Calculated properties

Q: What does r2SCAN+D3(BJ) give for TiMoZrHfO<sub>8</sub> (P222) ([010] axis strained uniaxially by +1.6%)?
A: The total magnetic moment per atom is 0.17 μB per atom.